Rh2CuAgAl8 (space group P-1), neutral O interstitial, 24-atom cell, from the pure elements / r2SCAN+D3(BJ)-ATM (remark: doubtful: it includes the strain energy of another functional's geometry) / ΔEf: -3.12 eV
purple plague (AuAl₂) (space group No. 225), Nb-for-Au substitution (Nb_Au), substitution level 1/8 / DFT (PBEsol) / density of electronic states g(E) within roughly 0.4 eV on either side of the Fermi level: 0.308 states/eV per atom
I5 K3 Na2 (space group No. 71), (010) surface plane, 13.7-Å-thick slab / HSE06 hybrid DFT / EA: 1.61 eV
Hf3FePt12 (space group P4/mmm), Zr substituting for Hf (site 1 of 2), 1 in 6 / DFT (PBEsol) / substitution energy: 0.15 eV
Ag1 Cu1 Na1 P1 S4 (space group No. 82) / PET-OMat-S (machine-learned potential) / V/N: 20.8 Å^3/atom
Cd3 Mg1 S2 Se2 (space group No. 160), (112̄0) surface plane, 6.3-Å-thick slab / HSE06 hybrid DFT / ionization potential (IP): 6.35 eV
GeSiC (space group I41md) / r2SCAN+SOC / density of electronic states g(E) within roughly 0.2 eV on either side of the Fermi level: 0.093 states/eV per atom
Ga1 Ni3 Te2 (space group No. 194) / rVV10 / density of electronic states g(E) within roughly 0.4 eV on either side of the Fermi level: 0.677 states/eV per atom / Voigt–Reuss–Hill shear modulus: 25.68 GPa / VRH-averaged elastic modulus E: 66.60 GPa / elastic modulus C11: 138.4 GPa / elastic modulus C12: 70.18 GPa / elastic modulus C13: 19.81 GPa